First-principles data

HSE06 (partly with r²SCAN force constants) + T-matrix and Boltzmann transport predicts that oxygen at the carbon position in 4H-silicon carbide (4H structure, h site of the C sublattice, defect charge +1, 1 unpaired e⁻, 1 × 10^20 defects per cm³, scattering by free carriers omitted, mean over directions) (remark: the same calculation in r2SCAN missed its lab check on dopants that give free carriers; the defect's scattering is probably a little low; leaves out scattering by the defect's spin or reorientation; from a small supercell, whose images affect the defect strongly) has a lattice thermal conductivity at 300 K (free paths limited by boundaries to 20 nm) of 25.2 W/(m K), a lattice thermal conductivity at 300 K (free paths limited by boundaries to 100 nm) of 53.2 W/(m K) and a lattice thermal conductivity at 300 K (free paths limited by boundaries to 1000 nm) of 100 W/(m K).
HSE06 (partly with r²SCAN force constants) + T-matrix and Boltzmann transport predicts that selenium at the oxygen position in wurtzite zinc oxide in P63mc, #186 (uncharged defects at 1E20/cm3, mean over crystal directions) (remark: the same calculation in r2SCAN missed its lab check) has a lattice thermal conductivity at 300 K (with only the defect's mass change) of 46.5 W/(m K) and a lattice thermal conductivity at 300 K (with only the defect's force-constant change) of 42.1 W/(m K).
HSE06 (partly with r²SCAN force constants) + T-matrix and Boltzmann transport gives copper at the aluminum position in α-alumina in R-3c, #167 (q = -2, Cu displaced from the lattice site, without electron-phonon scattering, isotropic average) (remark: the same calculation in r2SCAN missed its lab check on dopants that give free carriers; the defect's scattering is probably a little low; may not be converged in the phonon mesh) a lattice thermal conductivity at 300 K (1e17 defects/cm³) of 37.3 W/(m K), a lattice thermal conductivity at 300 K (1e18 defects/cm³) of 37.1 W/(m K), a lattice thermal conductivity at 300 K (1e19 defects/cm³) of 35.5 W/(m K), a lattice thermal conductivity at 300 K (1e20 defects/cm³) of 27.2 W/(m K) and a lattice thermal conductivity at 300 K (1e21 defects/cm³) of 13.1 W/(m K).
r²SCAN + T-matrix and Boltzmann transport predicts that silicon in an interstitial position in wurtzite aluminum nitride in P63mc, #186 (+4 charge state, 1 × 10²⁰ defects per cm³, excluding scattering by free carriers, isotropic average) (remark: this method missed its lab check on dopants that give free carriers; the defect's scattering is probably a little low; rough, as an atom is too loosely held to be harmonic) has a lattice thermal conductivity at 300 K (with only the defect's force-constant change, as if it had no mass) of 108 W/(m K).
HSE06 (partly with r²SCAN force constants) + T-matrix and Boltzmann transport predicts that hydrogen in an interstitial position in magnesium oxide (MgO) in Fm-3m, #225 (net charge -1 per defect, number density 1 x 10^20/cm^3, scattering by free charge carriers excluded) (remark: the same calculation in r2SCAN missed its lab check on dopants that give free carriers; the defect's scattering is probably a little low) has a lattice thermal conductivity at 300 K (with only the defect's force-constant change, as if it had no mass) of 41.3 W/(m K).
HSE06 (partly with r²SCAN force constants) + T-matrix and Boltzmann transport predicts that a substitutional yttrium impurity in diamond cubic silicon (q = -1, Y relaxed off-site, no electron–phonon scattering, defect density 1e20 cm⁻³) (remark: the same calculation in r2SCAN missed its lab check on dopants that give free carriers; from a small supercell, whose images affect the defect strongly; rough, as an atom is too loosely held to be harmonic) has a lattice thermal conductivity at 300 K (with only the defect's mass change) of 96.1 W/(m K) and a lattice thermal conductivity at 300 K (with only the defect's force-constant change) of 51.5 W/(m K).
r²SCAN + T-matrix and Boltzmann transport predicts that a substitutional potassium impurity in cubic diamond (carbon) (charge state +1, 2 unpaired electrons, free-carrier scattering neglected, defect concentration 1 × 10²⁰ cm⁻³) (remark: this method missed its lab check on dopants that give free carriers; leaves out scattering by the defect's spin or reorientation) has a lattice thermal conductivity at 300 K (free paths limited by boundaries to 20 nm) of 59.4 W/(m K), a lattice thermal conductivity at 300 K (free paths limited by boundaries to 100 nm) of 149 W/(m K) and a lattice thermal conductivity at 300 K (free paths limited by boundaries to 1000 nm) of 271 W/(m K).
r²SCAN + T-matrix and Boltzmann transport gives erbium at the indium position in ZB indium phosphide (uncharged defects, concentration 1×10^20 cm^-3) (remark: this method missed its lab check) a lattice thermal conductivity at 300 K (free paths limited by boundaries to 20 nm) of 4.01 W/(m K), a lattice thermal conductivity at 300 K (free paths limited by boundaries to 100 nm) of 8.83 W/(m K) and a lattice thermal conductivity at 300 K (free paths limited by boundaries to 1000 nm) of 16.3 W/(m K).